Computed values

Crystal & Symmetry & System & Theory & Result \\
\hline
Sc$_4$RuAg & P4/mmm & neutral Ag vacancy defect (VAg), 24-atom supercell, referenced to the pure elements & PBEsol & defect formation energy 1.47 eV \\
Ti$_2$WGa$_2$ & P4/mbm & - & PBEsol & volume 15.4 Å³/atom \\